Calculated properties

Compound & Symmetry & Case & Functional & Remark & Result \\
\hline
SnGa3Ni4Sr2 & C222 & Fe at the Ni position (Fe_{Ni}) (site 2 of 3), 1 in every 12 substituted & HSE06 & - & density of states within about 0.4 eV of the Fermi level 0.338 states/eV per atom; spin polarisation near the Fermi level 7.86 %; largest spin moment on one atom 2.935 μB \\
GaMg2 & P-62m & Pb at the Mg position (Pb_{Mg}) (13-fold site), 1 in every 18 substituted & AM05 & doubtful & density of states within about 0.4 eV of the Fermi level 0.354 states/eV per atom \\
MoSi2-type AlAu2 & - & - & MGGAC & - & density of states within about 0.4 eV of the Fermi level 0.232 states/eV per atom \\
Mg2Fe3P & R-3m & neutral P vacancy, 24-atom cell & LDA & not the ground state & density of states within about 0.4 eV of the Fermi level 0.989 states/eV per atom; spin polarisation near the Fermi level -39.08 %; net spin moment of the cell 20.85 μB; largest spin moment on one atom 1.989 μB \\
Pt4Mg5Ga & C2/m & - & HSE12s+SOC & - & density of states within about 0.4 eV of the Fermi level 0.354 states/eV per atom \\
VTa2NbC4 & R-3m & W substituting for Nb, 1 in 4 & r²SCAN & - & density of states within about 0.4 eV of the Fermi level 0.370 states/eV per atom \\
B2 MnNi & Pm-3m & Zn at the Ni position (Zn_{Ni}), 1 in every 16 substituted & PBEsol & - & density of states within about 0.4 eV of the Fermi level 0.784 states/eV per atom; spin polarisation near the Fermi level -42.30 %; net spin moment of the cell 67.27 μB; largest spin moment on one atom 3.421 μB \\
Al5Co4Ir & Cmmm & neutral Co on the Al site (Co_{Al}) (next to 6 Al, 6 Co and 2 Ir), 40-atom simulation cell & mBEEF & doubtful & density of states within about 0.4 eV of the Fermi level 0.318 states/eV per atom; spin polarisation near the Fermi level 19.07 %; net spin moment of the cell 5.722 μB; largest spin moment on one atom 2.107 μB \\
ZrNbAlC & P63mc & In substituting for Al, 1 in 8 & MS1 & - & density of states within about 0.4 eV of the Fermi level 0.330 states/eV per atom \\
Ga4Pt2Ca3 & C2/m & Au at the Pt position (Au_{Pt}), 1 in every 6 substituted & HSE06 & - & density of states within about 0.4 eV of the Fermi level 0.398 states/eV per atom \\
ZnCu3 & C2/m & neutral Cu vacancy (V_{Cu}) (site 2 of 3), 32-atom simulation cell & vdW-DF-C09 & - & density of states within about 0.4 eV of the Fermi level 0.262 states/eV per atom \\
Bi3La6SbTe2 & C2/m & - & MGGAC & - & density of states within about 0.4 eV of the Fermi level 0.375 states/eV per atom \\
Pd3Se4 & C2/m & - & HSE06+D3(BJ) & - & density of states within about 0.4 eV of the Fermi level 0.322 states/eV per atom \\
Si2CGe & Pmc21 & neutral Si vacancy (V_{Si}) (site 4 of 4), 32-atom simulation cell & HSE06 & - & density of states within about 0.4 eV of the Fermi level 0.167 states/eV per atom \\
Cu3SbS4 & P-43m & As substituting for S, 6.25% As & PBEsol & - & density of states within about 0.4 eV of the Fermi level 0.398 states/eV per atom \\
NbSn2S6 & R-3 & neutral Sn interstitial, 36-atom cell & HSE06+D3(BJ) & - & density of states within about 0.4 eV of the Fermi level 0.222 states/eV per atom \\
Pd2SbTe3 & P-3 & - & LAK & - & density of states within about 0.4 eV of the Fermi level 0.434 states/eV per atom \\
AlNi4PdP & P4/mmm & Pt at the Pd position (Pt_{Pd}), 1 in every 4 substituted & PBEsol & - & density of states within about 0.4 eV of the Fermi level 0.304 states/eV per atom \\
φ-In2Ag & - & - & BEEF-vdW & - & density of states within about 0.4 eV of the Fermi level 0.442 states/eV per atom \\
TaTi6SiC4 & P-6m2 & Sc at the Ta position (Sc_{Ta}), 1 in every 4 substituted & HSE03 & - & density of states within about 0.4 eV of the Fermi level 0.365 states/eV per atom \\
AuNiPd2 & P4/mmm & - & LDA & - & density of states within about 0.4 eV of the Fermi level 1.250 states/eV per atom; largest spin moment on one atom 0.759 μB \\
ScCu5Sn2 & P4/mmm & Hf substituting for Sc, 1 in 4 & r2SCAN+SOC & - & density of states within about 0.4 eV of the Fermi level 0.299 states/eV per atom \\
rock-salt InP & Fm-3m & Hf substituting for In, 25% Hf & r2SCAN+rVV10 & - & density of states within about 0.4 eV of the Fermi level 0.217 states/eV per atom \\
Pt3S2O2 & P4232 & - & r2SCAN-L & doubtful & density of states within about 0.4 eV of the Fermi level 0.920 states/eV per atom \\
YRu6P4 & P-6m2 & - & LAK & - & density of states within about 0.4 eV of the Fermi level 0.415 states/eV per atom \\
Mn2Ge & P63/mmc & Ga at the Ge position (Ga_{Ge}), 1 in every 12 substituted & HSE06 & - & density of states within about 0.4 eV of the Fermi level 0.351 states/eV per atom; spin polarisation near the Fermi level -31.66 %; net spin moment of the cell 79.22 μB; largest spin moment on one atom 3.529 μB \\
Al3Pd3PtSi & R3 & Ni at the Pt position (Ni_{Pt}), 1 in every 4 substituted & HSE06 & - & density of states within about 0.4 eV of the Fermi level 0.181 states/eV per atom \\
WCrCo2 & P4/mmm & - & r²SCAN & - & density of states within about 0.4 eV of the Fermi level 0.780 states/eV per atom \\
AgRh4La2As3 & C222 & - & optB88-vdW & - & density of states within about 0.4 eV of the Fermi level 0.566 states/eV per atom \\
PbSnIn2Pt4Ba4Ge8 & I4mm & - & PBEsol & - & density of states within about 0.4 eV of the Fermi level 0.356 states/eV per atom; highest zone-centre vibration of the computed cell 213.6 cm⁻¹; energy of mixing from Ba2Pt2InSnGe4 and Ba2Pt2InPbGe4 in the P4mm structure 0.148 meV/atom \\
Ca4AsP7 & Cm & - & PBEsol & - & density of states within about 0.4 eV of the Fermi level 0.186 states/eV per atom; highest zone-centre vibration of the computed cell 383.2 cm⁻¹ \\
Sn2TaS3Se3 & P3m1 & neutral Se on the Sn site (Se_{Sn}) (site 2 of 2), 36-atom simulation cell & LDA & - & density of states within about 0.4 eV of the Fermi level 0.246 states/eV per atom \\